[DFT (r2SCAN)] boron arsenide (space group F4̄3m, No. 216), Au on B's site at the As core of the 90° Shockley partial, Burgers vector 1/6⟨112⟩, line along ⟨110⟩, glide plane (111), core structure: glide set, with the double-period reconstruction, one defect per 13.5 Å of line (remark: not checked against measurements): (+1/0) transition level above the bulk valence band maximum for the defect in bulk material = 0.11 eV, (0/-1) transition level above the bulk valence band maximum for the defect in bulk material = 0.53 eV, (-1/-2) transition level above the bulk valence band maximum for the defect in bulk material = 1.12 eV